First-principles data

| Crystal | Space group | System | Method | Remark | Result |
|---|---|---|---|---|---|
| Si(110), with one H on each top Si atom | - | etch step (*Si)(*SiH)2Si(OCH3) + HF(g) → (*Si)(*SiH)SiF(OCH3) + *SiH2 (HF breaking the Si-Si chain bond), 1.25 nm² cell | RPBE//r²SCAN+rVV10 | r2SCAN+rVV10 missed its lab check on barriers | barrier height ΔE‡ above the adsorbed pre-reaction complex 1.86 eV; transition-state energy minus the sum of the isolated reactant energies 1.81 eV; reverse barrier height 1.37 eV |
| amorphous In-Zn-O with In:Zn = 1:3 | - | Zn atom (with a share of the trapped electrons; neighbours O at 1.98, 2.03 and 2.08 Å; nearest metal Zn at 2.49 Å; 2.49 Å from the defect) at interstitial H (charge -1; as a hydroxyl; nearest metals Zn at 2.2 Å, Zn at 2.4 Å, Zn at 2.5 Å, Zn at 2.5 Å and Zn at 2.6 Å) | LAK ΔSCF on r²SCAN geometries | not checked against measurements; a learned potential made the glass; it may ionize in a larger cell; metals trap two of the electrons, and in HSE06 such forms are almost never as stable as charge +1; without the cell's charged background, about 0.2 eV higher per unit of positive charge | XPS chemical shift ΔE_b of the Zn 2p level relative to its mean in the defect-free film 0.15 eV |
| amorphous Ga-Zn-O with Ga:Zn = 5:1 | - | Ga atom (with a share of the trapped electrons; neighbours O at 1.88, 1.95 and 1.97 Å; nearest metal Ga at 2.41 Å; 2.88 Å from the defect) at interstitial H (charge -1; as a hydroxyl; nearest metals Ga at 2.5 Å, Zn at 2.5 Å, Ga at 2.6 Å, Ga at 2.7 Å and Ga at 2.9 Å) | r²SCAN | not checked against measurements; a learned potential made the glass; metals trap two of the electrons; without the cell's charged background, about 0.2 eV higher per unit of positive charge; with the core hole its sign may differ | initial-state ΔBE(Ga 1s) vs. the Ga mean in the defect-free film -0.05 eV; Ga 1s binding energy shift in the initial-state approximation, relative to the same atom without the defect 0.14 eV |
| 3C polytype of SiC (F-43m) with selenium substituting for 6.25% of the carbon at a dopant density of 3.0×10²¹ cm⁻³ | - | periodic array of neutral dopants, at the undoped r2SCAN lattice, no spin-orbit coupling | HSE06 on r²SCAN geometries | not checked against measurements | doping-induced shift of the lowest level of the split conduction band edge -1.458 eV; spectral weight of the lowest level formed by splitting of the conduction band edge E_c 32 %; energy of the second-lowest split conduction-band-edge level in the doped crystal relative to the undoped edge 0.029 eV; spectral weight (split conduction band edge, 2nd-lowest level) 66 % |
| second intermediate in the aqueous cleavage of the Si-Si bond of Si(OH)3-Si(OH)3 (a cluster model of silicon) by HF2⁻ | - | 3 further explicit waters, etchant at 1 mol/L, associative path; at this point: with the bond broken and a new group on the center | ωB97M-V/SMD//B3LYP-D4 | - | intrinsic atomic orbital (IAO) charge on the Si center 1.98 e; charge of the departing Si atom in the intrinsic atomic orbital basis 0.94 e; bond order (Wiberg) of the new Si–F linkage 0.61 |
| interstitially dissolved P in the subsurface region of Ti5Si3(0001) terminated by Si and Ti | - | 2.1 P atoms/nm², most stable site up to 2.15 Å deep | RPBE on rescaled rev-vdW-DF2 geometries | the same calculation in rev-vdW-DF2 missed its lab check on pure metals | E_abs = E(host + P) − E(host) − [E(PH3, gas) − 3/2 E(H2, gas)] -1.99 eV; energy difference ΔE with respect to P at the surface adsorption site -0.36 eV |
| monoclinic (P21/c) ZrO2 with K on 6.25% of the cation sites and compensating vacancies on 4.69% of the O sites | - | stress-free, one quasi-random Zr30K2O61 cell | PBEsol | not checked against measurements; a more distorted form of the stress-free polar phase is lower | relative energy with respect to the ferroelectric Pca2_1 phase -35.2 meV per formula unit |
| ScBr3* → ScBr2* + Br* on Al/Sc-terminated Al3Sc(111) with 3.4 preadsorbed CH3CH(CH2)CH3 per nm² | - | 1.16 nm² cell | optB88-vdW//rev-vdW-DF2 | the same calculation in rev-vdW-DF2 missed its lab check on clean surfaces' barriers; the barrier may be too high, as the path starts above the reactants' lowest state; the saddle has no imaginary mode on a rigid slab; the layer rearranges into a higher form than its reference, and a lower one may exist | TS energy shift, covered minus clean surface, gas-referenced 1.51 eV |
| alpha-quartz silicon(IV) oxide | - | (Al(Si)–Li(i)) defect complex, charge +1, spin 1/2, about C1 symmetry, nucleus: O with 2 Si at 1.59 to 1.64 Å, 2.58 Å from the atom with the most spin | PBEsol on HSE06 geometries | HSE06, which gave the structure, may spread the hole too far | isotropic part of the ¹⁷O hyperfine tensor -0.75 MHz; uniaxial hyperfine constant b of the oxygen-17 nucleus (A∥ = a + 2b) -9.04 MHz; ¹⁷O quadrupole coupling constant -4.88 MHz; net unpaired spin inside the atomic Voronoi polyhedron 0.054 electrons |
| clean Pt(111) | - | surface Pt atom (bonded to 9 Pt, and to Xe of the adsorbate; level with the adsorbate-free surface's top heavy atom) beside reacted XeF2 (split into Xe (on Pt) and 2 × F (on Pt)), coverage 0.94 per nm² | r²SCAN on r²SCAN+rVV10 geometries | other products may be lower | ground-state QTAIM charge of Pt -0.01 e; Bader charge of Pt with the core hole (hole charge included) 0.04 e |
| indium gallium zinc oxide (InGaZnO4) | P2/m | (Al(Ga)–O(i)) defect complex, with its cations ordered, net spin 0 μB at charge +2 and 1 μB at charge +1 | DD-r²SCAN | from an extrapolated curve; such values missed their lab check | reorganisation energy λ for q = +2, starting at the q = +1 equilibrium geometry 2.65 eV; reorganisation energy λ for q = +1, starting at the q = +2 equilibrium geometry 4.71 eV |
| O vacancy with added NH near the interface of SiO2 on relaxed Si0.25Ge0.75(001) | - | 0.0 Å into the amorphous SiO2 from interface 1 | HSE06 | one site in one model; a metastable level; the passivant doesn't stay bonded at the defect; its rebonding leaves an atom further out short of a bond; this method missed its lab check | defect transition level (-1/-2) above E_V of Si0.25Ge0.75 0.43 eV |
| amorphous indium gallium zinc oxide (In:Ga:Zn = 2:1:1 in atomic ratio) with interstitial oxygen | - | Fermi level at the conduction band minimum, against ½O2 | HSE06 (relaxed in HSE06) | a learned potential made the glass; not checked against measurements, and a related check on crystals missed | standard deviation of the defect formation energy across sites (q = -2) 0.34 eV |
| Si DB backed by three Si atoms near the Si(001)/HfO2 interface | - | 0.7 Å into the Si from interface 2, the lower (001) face of Si against HfO2, total charge 0, reaction: Si-H → H in one of that atom's back bonds | r²SCAN | one path at one site in one model; the end is hardly a minimum; the products have a lower arrangement; the same calculation in HSE06 missed its lab check | reverse reaction barrier 0.03 eV; energy of reaction (final minus initial state) 1.21 eV |
| carbon (C) | Fd-3m | (As(C)–V(C)) defect complex, net spin 1 μB at charge 0 and 0 μB at charge -1 | HSE06 | such values missed their lab check | PL FWHM (0 K, electron capture, initial charge 0) 0.23 eV; emission bandwidth at 0 K for hole capture by a center of charge -1 0.22 eV |
| LaF3 (0001) surface | - | ligand transfer F* + TiCl4 → Cl* + TiFCl3, which hands Cl to a top La atom (originally bonded to 9 F; already with 2 Cl in place of as many F), 1.33 nm² cell | r²SCAN+rVV10 | this method missed its lab check on barriers; a higher saddle may lie on the way; other bonds change too | barrier height measured from the adsorbed state 0.32 eV; relative energy of the transition state, with the separated reactants as zero -0.94 eV; reverse barrier from the adsorbed products 0.70 eV; maximum energy climb along the path through desorption, from any state to a later one 1.38 eV |
| Ta at the (221)[1-10] Σ9 STGB of fcc Rh | - | substituting for Rh, 4.62 solute atoms per nm² | LAK + Landauer transport | the same calculation in r2SCAN missed its lab check on pure metals' clean boundaries; may not be converged | solute contribution to the specific grain boundary resistance 0.238 fΩ m²; AR 0.634 fΩ m²; mean electron reflectivity 59.1 %; area-normalised Landauer conductance, G/A 0.9318 ×10¹⁵ S/m² |
| fluorinated monoclinic HfO2(-111), with 18.3 F per nm², after 2.3 exchanges per nm² of O for 2 F | - | one impact of a neutral 25 eV Ar atom, incident along the normal, on a line that passes 1.32 Å from F 1.0 Å above the top and 0.56 Å from Hf 0.5 Å below the top, slab at 0 K, depths below the host's highest atom, negative above it | r²SCAN molecular dynamics | one trajectory, not a mean | projectile depth d(t = 1.2 fs) -3.96 Å; projectile depth d(t = 7.1 fs) -3.31 Å; projectile depth d(t = 13 fs) -2.67 Å; projectile depth d(t = 19 fs) -2.04 Å; projectile depth d(t = 26.9 fs) -1.35 Å; projectile depth d(t = 32.9 fs) -1.00 Å |
| an O vacancy near the interface of orthorhombic HfO2(100) on amorphous SiO2 | - | 2.1 Å into the amorphous SiO2 from interface 2, at a site bonded to 2 Si | r²SCAN | one site in one model; one charge is only metastable; the same calculation in HSE06 missed its lab check | trap energy above the o-HfO2 valence band maximum, +1/0 transition -0.09 eV |
| In-Ga-Zn oxide (amorphous, 1:3:2 metal atomic ratio) | - | O atom (bonded to 2 Ga and 1 Zn; 3.52 Å from the defect) at an O vacancy (charge 0; the missing O was bonded to 2 Ga and 2 Zn; nearest metals Zn at 1.5 Å, Ga at 1.5 Å, Zn at 2.3 Å, Ga at 2.3 Å and Ga at 3.5 Å) | LAK on r²SCAN geometries | such values missed their lab check; a learned potential made the glass | ¹⁷O QCC (C_Q) 4.07 MHz |
| Cu2Al3 | P-3m1 | free-standing 1.23 nm thick (11-20) film, 6 atomic layers, 300 K, current along [1-100] | RPBE on rescaled r²SCAN geometries | not checked against measurements | Sharvin conductance per unit width 8.10 G₀/nm; Sharvin conductance per unit area 0.501 ×10¹⁵ S/m²; area-normalized ballistic conductance relative to bulk 0.810; conductivity ratio σ/σ_bulk assuming equal, constant relaxation times 0.629 |
| zirconium(IV) silicate (ZrSiO4) | I41/amd | (V(O)–V(O)) defect complex, charge +1, spin 1/2, about C2v symmetry, nucleus: O with 1 Si at 1.63 Å and 2 Zr at 2.16 to 2.24 Å, 3.52 Å from the atom with the most spin, mean of 4 alike | HSE06 | - | isotropic part of the ¹⁷O hyperfine tensor -2.91 MHz; uniaxial hyperfine constant b of the oxygen-17 nucleus (A∥ = a + 2b) -1.49 MHz; ¹⁷O quadrupole coupling constant -2.49 MHz; asymmetry of the EFG tensor 0.76; net unpaired spin inside the atomic Voronoi polyhedron 0.018 electrons; p contribution to the site's PAW-sphere spin magnetisation 0.006 electrons |
| near-interface oxygen vacancy in a-Y2O3/a-SiO2 | - | 5.6 Å into the amorphous SiO2 from interface 1, at a site bonded to 2 Si | HSE06 | one site in one model; a metastable level; includes a wider rearrangement of the stack; an unsure charge correction; this method missed its lab check | E(+2/+1) − E_V, with E_V of amorphous Y2O3 2.70 eV; (+2/+1) charge transition level below the CBM of amorphous Y2O3 2.46 eV; E(+2/+1) − E_V, with E_V of amorphous SiO2 4.12 eV; (+2/+1) charge transition level below the CBM of amorphous SiO2 3.35 eV |
| Si–O scission by 2 HF(aq) in the Si(OSiH3)2(OH)-OH cluster representing SiO2 | - | 3 further explicit waters, etchant at 1 mol/L, its parts already together, associative path | ωB97M-V/C-PCM//B3LYP-D4 | this method missed its lab check; in ωB97M-V/SMD it lies below a neighboring minimum, so is no barrier from that side | Gibbs free energy of the second transition state (H transfer) relative to the separated reactants at 25 °C 51.6 kJ/mol |
| loss of one O atom from adsorbed HCOOH to the Ir(111) surface, leaving CHOH* and O*, at a PF3 precoverage of 2.9 per nm² | - | 1.03 nm² cell | harmonic transition-state theory on r²SCAN+rVV10//rev-vdW-DF2 | the same calculation in rev-vdW-DF2 missed its lab check on clean surfaces' barriers; any barrier to entering the layer is left out | log₁₀ of the reaction probability per gas-surface collision at 300 °C, without blocking by the layer -5.1 |
| hydroxylated anatase TiO2 (001) facet with 4.7 singly coordinated OH groups per nm² | - | F atom (bonded to Mo, and to Ti of the surface; F-Mo 2.06 Å, F-surface Ti 2.03 Å) of intact adsorbed MoF6, coverage 0.78 per nm² | r²SCAN ΔSCF on r²SCAN+rVV10 geometries | its lab check passed, but had no case like this; the real surface's full reconstruction is left out; at best metastable, as a reacted form is lower | BE(F 1s) relative to E_vac of the surface prior to adsorption (single-line experimental calibration) 690.92 eV |
| CF2 on AlN(10-10) with full NH2 coverage of the top Al atoms and full H coverage of the top N atoms (one per atom) | - | coverage 1.08 per nm², intact | r²SCAN+rVV10 | at best metastable, as a reacted form is lower in r2SCAN+rVV10 | net QTAIM charge of the adsorbate -0.35 e; vacuum level shift upon adsorption 0.67 eV |
| a regular Si-Si bond near the interface of SiO2 on Si0.75Ge0.25(001) strained to Si | - | 1.5 Å into the Si0.75Ge0.25 from interface 1, total charge 0, reaction: Si-Si + H2 → Si-H + H-Si | r²SCAN + transition-state theory with a kT/h prefactor | one path at one site in one model; not checked against measurements | base-10 logarithm of the zero-point-corrected forward rate in s⁻¹ at 125 °C 0.9; base-10 logarithm of the zero-point-corrected forward rate in s⁻¹ at 400 °C 6.0; base-10 logarithm of the reverse rate constant (s⁻¹) including zero-point energy at 125 °C -3.3; base-10 logarithm of the reverse rate constant (s⁻¹) including zero-point energy at 400 °C 3.5 |
| monoclinic zirconium oxide | P21/c | (Si(Zr)–Si(Zr)) defect complex, charge +1, spin 1/2, about C1 symmetry, nucleus: O with 1 Si at 1.65 Å and 2 Zr at 2.18 to 2.72 Å, 2.13 Å from the atom with the most spin | r²SCAN on HSE06 geometries | - | ¹⁷O quadrupole coupling constant 5.07 MHz; net unpaired spin inside the atomic Voronoi polyhedron 0.348 electrons |
| In-Ga-Zn oxide (amorphous, 5:1:6 metal atomic ratio) | - | Zn atom (bonded to 4 O; 2.71 Å from the defect) at interstitial H (charge -1; as a hydroxyl; nearest metals Zn at 2.5 Å, Zn at 2.6 Å, Ga at 2.6 Å, Zn at 2.7 Å and Zn at 3.0 Å) | r²SCAN | such values missed their lab check; a learned potential made the glass; it may ionize in a larger cell; metals trap two of the electrons, and in HSE06 such forms are almost never as stable as charge +1; includes a lasting rearrangement of the glass | C_Q (e²qQ/h) of ⁶⁷Zn 38.1 MHz; asymmetry η_Q of the quadrupole coupling tensor 0.47 |
| tetragonal germanium oxide | - | point defect Zn(Ge), charge -1, spin 1/2, about D2h symmetry, nucleus: Ge with 6 O at 1.84 to 1.93 Å, 2.87 Å from the atom with the most spin, mean of 2 alike | PBEsol on HSE06 geometries | not a gapped ground state in this method; the isotropic part lacks core polarization | ⁷³Ge isotropic HF parameter a 6.78 MHz; ⁷³Ge anisotropic hf coupling A_aniso (A∥ = A_iso + 2A_aniso) -0.17 MHz |
| reaction cyclo[CCHCHCHCHCH]* → cyclo[CCCHCHCHCH]* + H* on Ru/Si-terminated CsCl-type RuSi(110) precovered with 12.3 Si per nm² | - | 0.97 nm² cell | rev-vdW-DF2 | this method missed its lab check on clean surfaces' barriers; the barrier may be too high, as the path starts above the reactants' lowest state; the surface itself rearranges | E_TS − E(separately adsorbed products) 1.20 eV; TS energy shift, covered minus clean surface, gas-referenced 0.02 eV |